orthorhombic CsBaI3 (Pnma, orthorhombic), uniaxially strained by -0.75% along [001] by MS2 -> theoretical smallest direct gap 4.154 eV
trigonal ordered Cd0.25Zn0.75Te (P3m1, trigonal), (0001) plane strained biaxially by +1.2% by PBE0@PBE -> theoretical smallest direct gap 2.492 eV
InGaAlN3 (P3m1) by PBE0 -> theoretical smallest direct gap 2.673 eV
1T-stannic selenide, strained +1.8% in shear between [1-100] and [0001] by GW (G₀W₀@PBE) -> theoretical smallest direct gap 1.711 eV [measured: unstrained SnSe2 (CdI2 type, P-3m1): smallest direct gap 1.62 eV (single crystal, 300 K, forbidden direct transitions, optical absorption edge)]
SrHF (F-43m) by PBE0 -> theoretical smallest direct gap 6.997 eV
1T-SnSSe, (0001) plane strained biaxially by -1.2% by GW (G₀W₀@PBE) -> theoretical smallest direct gap 1.978 eV
tetragonal ordered Sn0.2Si0.8C (I-4m2, tetragonal), pressurized to 5 GPa by GGA-PBEsol -> theoretical smallest direct gap 1.090 eV
tetragonal PbSnSSe (P4/mmm, tetragonal), uniaxially strained by -1% along [110] by LAK (remark: doubtful: the gap is so narrow that the bands may be crossed or inverted) -> theoretical smallest direct gap 0.061 eV